Formula  Space group  System  Method  Remark  Result
SnInRh<sub>2</sub>  I4/mmm  (100)-oriented surface, 8.7 Å film  SCAN+rVV10  -  density of states within about 0.2 eV of the Fermi level 0.546 states/eV per atom
PbSnSSe  Cm  -  HSE12  doubtful  calculated widest gap near the Fermi level 0.676 eV; calculated gap between filled and empty levels 0.676 eV
NbTi<sub>2</sub>Zr<sub>3</sub>N<sub>6</sub>  P3m1  -  hybrid DFT (HSE06)  -  bulk modulus 291 GPa
Sc<sub>5</sub>SeS<sub>5</sub>  C2/m  (100)-oriented surface, 10.9 Å film  hybrid DFT (HSE06)  doubtful: it includes the strain energy of another functional's geometry  surface energy 1.46 J/m²
Al<sub>4</sub>In<sub>2</sub>P<sub>3</sub>As<sub>3</sub>  P3m1  Ge incorporated on the In sublattice (GeIn) (next to 3 As and 1 P), 1 in 8  DFT (r2SCAN)  doubtful: the moment doesn't fit the electron count, so bands are partly filled on this k-mesh  net spin moment of the cell 0.556 μB; largest spin moment on one atom 0.082 μB
BiSr<sub>3</sub>S<sub>4</sub>  I4/mmm  -  MS0  doubtful: it includes the strain energy of another functional's geometry  energy of formation -1.75 eV per atom
CoRh  I4<sub>1</sub>/amd  -  hybrid DFT (HSE06)  -  density of states within about 0.2 eV of the Fermi level 0.491 states/eV per atom; spin polarisation near the Fermi level -63.60 %; largest spin moment on one atom 2.245 μB
Na<sub>5</sub>HCl<sub>4</sub>  R-3m  (11-20)-oriented surface, 7.8 Å film  HSEsol  -  calculated band gap 4.13 eV
Ni2SiO4  Fd-3m  C substituting for Ni, 1 in 16  DFT (r2SCAN)  -  lattice constant a 8.069 Å; mean distance from the doped site to its 6 nearest neighbours 2.127 Å; change in volume per atom 0.984 %
GeSi5  P63mc  neutral Si vacancy (site 4 of 5), 48-atom cell  hybrid DFT (HSE06)  doubtful: the cell, or its vacuum, may be too small for this result  calculated widest gap near the Fermi level 0.830 eV; calculated gap between filled and empty levels 0.830 eV
MnLi<sub>2</sub>Br<sub>5</sub>  Cm  Cd incorporated on the Mn sublattice (CdMn), 1 in 4  DFT (PBEsol)  -  calculated gap between filled and empty levels 0.372 eV
Zn<sub>7</sub>HgS<sub>4</sub>Te<sub>4</sub>  P3m1  As incorporated on the Te sublattice (AsTe) (site 4 of 4), 1 in 12  hybrid DFT (HSE06)  doubtful  net spin moment of the cell 0.000 μB; largest spin moment on one atom 0.123 μB